Simulation summary

Q: What does HSE06 give for La on Ti's site in rhombohedral BaTiO3 (R3m) (remark: a further charge may be stable; not checked against measurements)?
A: The highest stable charge state is 0.00 e and the q_min (lowest stable charge state) is -1 e.

Q: What does r2SCAN with HSE06 band edges give for an yttrium-for-silicon substitution in alpha-trisilicon tetranitride (on the 6c site with 4 N neighbours at a mean 1.74 Å) (remark: a charge may not be stable; the carriers may be the host's own; this method missed its lab check)?
A: The highest stable charge state is 3 e.

Task: estimate the DD-RSH-CAM result for a tantalum interstitial in cubic dysprosium(III) oxide (remark: a lower state may be missing; this method missed its lab check).
Answer: highest stable charge state 5 e and q_min (lowest stable charge state) -1 e

Q: What does DD-RSH-CAM give for substitutional hydrogen in carbon (C) (#227) (remark: this method missed its lab check)?
A: The highest stable charge state is 1 e and the q_min (lowest stable charge state) is -2 e.

Task: estimate the r2SCAN with HSE06 band edges result for a molybdenum-for-strontium substitution in cubic strontium titanium oxide (remark: a further charge may be stable).
Answer: highest stable charge state 4 e and q_min (lowest stable charge state) 1 e

Q: What does r2SCAN+rVV10 with HSE06 band edges give for an yttrium-for-molybdenum substitution in 2H-molybdenum(IV) telluride (remark: this method missed its lab check)?
A: The highest stable charge state is 0.00 e.

Task: estimate the DD-RSH-CAM result for interstitial Si in HfZrO4 (P21) (an ordered alloy) (remark: a lower state may be missing; a further charge may be stable; this method missed its lab check).
Answer: highest stable charge state 4 e and q_min (lowest stable charge state) -4 e

Q: What does r2SCAN with HSE06 band edges give for interstitial Cu in wurtzite GaN (P63mc) (remark: a lower state may be missing; a further charge may be stable)?
A: The highest stable charge state is 1 e and the q_min (lowest stable charge state) is 0.00 e.

Q: What does HSE06 give for Na on Ti's site in rutile TiO2 (P42/mnm)?
A: The highest stable charge state is 1 e and the q_min (lowest stable charge state) is -3 e.

Task: estimate the r2SCAN with HSE06 band edges result for a phosphorus-for-oxygen substitution in ceria (cerium(IV) oxide) (remark: a charge may not be stable; a further charge may be stable; this method missed its lab check).
Answer: highest stable charge state 7 e

Q: What does DD-RSH-CAM give for Be on Ga's site in ZnInGaO4 (R3m) (remark: the carriers may be the host's own; a charge may not be stable; this method missed its lab check)?
A: The highest stable charge state is 1 e.

Q: What does DD-RSH-CAM give for an oxygen-for-phosphorus substitution in zinc blende boron monophosphide (#216) (remark: this method missed its lab check)?
A: The highest stable charge state is 1 e and the q_min (lowest stable charge state) is -1 e.

Task: estimate the HSE06 result for As on Al's site in ScAl7N8 (Cm) (an ordered alloy, on the 2a site with 4 N neighbours at a mean 1.91 Å) (remark: a further charge may be stable).
Answer: highest stable charge state 2 e

Task: estimate the r2SCAN with HSE06 band edges result for B on O's site in wurtzite ZnO (P63mc) (remark: a further charge may be stable).
Answer: highest stable charge state 3 e and q_min (lowest stable charge state) 2 e

Q: What does r2SCAN with HSE06 band edges give for a boron interstitial in rutile tin(IV) oxide (remark: a lower state may be missing)?
A: The highest stable charge state is 3 e and the q_min (lowest stable charge state) is 0.00 e.

Q: What does DD-RSH-CAM give for a molybdenum-for-hafnium substitution in monoclinic hafnium dioxide (remark: a further charge may be stable)?
A: The highest stable charge state is 2 e.

Task: estimate the r2SCAN with HSE06 band edges result for a rhodium-for-silicon substitution in 4H-carborundum (#186) (on the 2b site with 4 C neighbours at a mean 1.89 Å).
Answer: highest stable charge state 1 e and q_min (lowest stable charge state) -2 e

Q: What does r2SCAN with HSE06 band edges give for a nickel-for-silicon substitution in zinc blende GeSi (remark: a further charge may be stable; this method missed its lab check)?
A: The highest stable charge state is 0.00 e.

Task: estimate the HSE06 result for W-site vacancy in a freestanding trigonal-prismatic (2H) WSe2 monolayer (remark: a charge is only barely stable).
Answer: most positive stable charge state 1 e and q_min (stable charge states) -2 e

Q: What does r2SCAN+rVV10 with HSE06 band edges give for interstitial Si in 2H-MoSe2 (P63/mmc) (remark: a lower state may be missing)?
A: The highest stable charge state is 2 e and the q_min (lowest stable charge state) is -2 e.

Q: What does DD-RSH-CAM give for a platinum interstitial in zinc blende indium monophosphide (#216) (remark: a lower state may be missing; a further charge may be stable; this method missed its lab check)?
A: The highest stable charge state is 1 e and the q_min (lowest stable charge state) is 0.00 e.

Q: What does DD-RSH-CAM give for a bromine-for-nitrogen substitution in h-boron nitride (#194)?
A: The highest stable charge state is 2 e and the q_min (lowest stable charge state) is -2 e.

Task: estimate the r2SCAN with HSE06 band edges result for a manganese interstitial in monoclinic zirconium oxide (remark: a lower state may be missing; a further charge may be stable).
Answer: highest stable charge state 4 e

Q: What does r2SCAN with HSE06 band edges give for Er on La's site in hexagonal La2O3 (P-3m1) (remark: the carriers may be the host's own; a charge may not be stable)?
A: The highest stable charge state is 2 e.